Simulation summary

We ran r2SCAN on Ca8RhAu2 [C2/m, no. 12] and found that its EFG asymmetry (Rh) is 0.13, its Vzz at the Au nucleus is -2.52 ×10²¹ V/m², its EFG asymmetry (Au) is 0.46, its Au quadrupolar coupling constant CQ (absolute value) is 33.3 MHz and its highest pure quadrupole resonance frequency of gold is 17.2 MHz.
When Tl2HgSnTe4 [I-42m, no. 121] is calculated with r2SCAN+rVV10, the EFG asymmetry (Tl) is 0.09, the Vzz at the Hg nucleus is -3.50 ×10²¹ V/m², the EFG asymmetry (Hg) is 0.00, the Hg quadrupolar coupling constant CQ (absolute value) is 32.8 MHz and the highest pure quadrupole resonance frequency of mercury is 16.4 MHz.
We ran r2SCAN on Ti2MnPdPt2Al2 [P-4m2, no. 115] and found that its EFG asymmetry (Ti) is 0.23.
When Mg3PtIn3 [P6_3/mmc, no. 194] is calculated with r2SCAN, the EFG asymmetry (In) is 0.05.